compound  space group  theory  result
Cl₁₂NaPu₅  No. 12  r2SCAN+rVV10  electronic density of states N(EF) with SO coupling 0.62 per eV per atom
Co₂PtTi₂  No. 127  r²SCAN  electronic density of states N(EF) with SO coupling 0.53 per eV per atom; cohesive energy with SOC 5.23 eV/atom
CHf₃Ir  No. 63  r²SCAN  electronic density of states N(EF) with SO coupling 0.71 per eV per atom; cohesive energy with SOC 7.32 eV/atom
Ru₂SnY₂  No. 15  r²SCAN  electronic density of states N(EF) with SO coupling 0.28 per eV per atom
AlAu₆La  No. 123  r²SCAN  electronic density of states N(EF) with SO coupling 0.34 per eV per atom
La8CoAu2  C2/m  r²SCAN  electronic density of states N(EF) with SO coupling 0.98 per eV per atom
Cu₃InSn₄Sr₂  No. 115  r²SCAN  electronic density of states N(EF) with SO coupling 0.29 per eV per atom
AmCePo₆  No. 38  r2SCAN+rVV10  electronic density of states N(EF) with SO coupling 0.88 per eV per atom